Computed values

crystal, system, theory, remark, result
amorphous HfO2 with 6.7 OH per 100 Å² of surface, "reaction C6H6O3P* + H* → PhPO3H2 at a full inhibitor layer of phenylphosphonic acid (bound by PhPO3H2 + OH* → PC6H5O3* + H* + H2O; 3.3 per nm²), 1.19 nm² of surface per supercell", transition-state theory on ωB97M-V//r2SCAN+rVV10, r2SCAN+rVV10 missed its lab check on layers' densities and losses; no saddle was found; one patch of a glass that a learned potential made; the loss may only thin the layer; with estimated vibrations, "log10(net TOF / s⁻¹) at 150 °C, without competing reactions -35.0; log10(net TOF / s⁻¹) at 250 °C, without competing reactions -24.8; log10(net TOF / s⁻¹) at 350 °C, without competing reactions -18.0; log10(net TOF / s⁻¹) at 450 °C, without competing reactions -13.0"
bare TiN(100), "reaction [C6H6N]* + RuCpEt(CO)2 → [C6H6N]Ru(C5H5)Et(CO)* + CO (RuCpEt(CO)2 = dicarbonyl(cyclopentadienyl)(ethyl)ruthenium) at a full inhibitor layer of aniline (bound by aniline → C6H6N* + ½ H2; 4.5 per nm²), less one molecule per cell,, 1.78 nm² cell, gas at 10 Pa", transition-state theory on r2SCAN+rVV10, "not checked against measurements; from a constrained structure, not a true saddle; the final products' energy is unknown; with estimated vibrations", "log10(net TOF / s⁻¹) at 150 °C, without competing reactions -31.2; log10(net TOF / s⁻¹) at 250 °C, without competing reactions -25.7; log10(net TOF / s⁻¹) at 350 °C, without competing reactions -21.8"
bare Cu(111), "reaction [C4H7O2]* + Ru(EtCp)2 → EtCp* + [C4H7O2]Ru(EtCp)* (Ru(EtCp)2 = bis(ethylcyclopentadienyl)ruthenium) at a full inhibitor layer of butanoic acid (bound by nPrCOOH → C4H7O2* + ½ H2; 6.1 per nm²), less one molecule per cell,, 1.48 nm² cell, gas at 10 Pa", transition-state theory on r2SCAN+rVV10, "not checked against measurements; a surface atom is drawn up, over an unknown barrier; from a constrained structure, not a true saddle; the final products' energy is unknown; with estimated vibrations", "log10(net TOF / s⁻¹) at 150 °C, without competing reactions -64.0; log10(net TOF / s⁻¹) at 250 °C, without competing reactions -51.9; log10(net TOF / s⁻¹) at 350 °C, without competing reactions -43.6"
"methylated amorphous SiO2 (a model of SiOCH), with 2.8 Si-CH3 and 1.4 OH per nm², carrying the product of O-H* + Mo(PhEt)2 → O-Mo(PhEt)(PhEt·H)*", "reaction Mo(PhEt)(PhEt·H)* + H2 → MoH(PhEt)* + PhEt·H2, 10 Pa gas pressure, 1.45 nm² cell", transition-state theory on rev-vdW-DF2//r2SCAN+rVV10, not checked against measurements; a lower path may exist; one patch of a glass that a learned potential made; the precursor's own reaction is doubtful; the slab may have a lower form, "log10(net TOF / s⁻¹) at 150 °C, without competing reactions -8.1; log10(net TOF / s⁻¹) at 250 °C, without competing reactions -6.1; log10(net TOF / s⁻¹) at 350 °C, without competing reactions -4.7; log10(net TOF / s⁻¹) at 450 °C, without competing reactions -3.7"
pristine W(110), "reaction Hf(NEtMe)4 → C12H31HfN4* + H* (by C-H scission; Hf(NEtMe)4 = tetrakis(ethylmethylamido)hafnium) at a full inhibitor layer of butanethiol (bound by BuSH → C4H9S* + ½ H2; 6.1 per nm²), less one molecule per cell,, 10 Pa gas pressure, 1.48 nm² cell", transition-state theory on r2SCAN+rVV10, not checked against measurements; a higher saddle may lie on the way; assumes that the H is carried off; the reference layer relaxed to a lower form; with estimated vibrations, "log10(net TOF / s⁻¹) at 150 °C, without competing reactions -25.1; log10(net TOF / s⁻¹) at 250 °C, without competing reactions -21.7; log10(net TOF / s⁻¹) at 350 °C, without competing reactions -19.4"